{"compound": "(101̄)-oriented Li₃YMn₂Zr₂N₆ surface", "space_group": "Cm, #8", "method": "r2SCAN", "remark": "may be polar", "surface energy σ [J m⁻²]": 1.03}
{"compound": "KTiCd₅", "space_group": "P4/nmm, #129", "method": "r2SCAN", "remark": "the magnetic order is undecided", "maximum on-site magnetic moment [μB]": 1.05, "saturation magnetization [T]": 0.00, "magnitude of the spin polarization at the Fermi level [%]": 0.00, "ferromagnetic stabilization energy relative to the lowest competing magnetic order [meV per magnetic atom]": -3}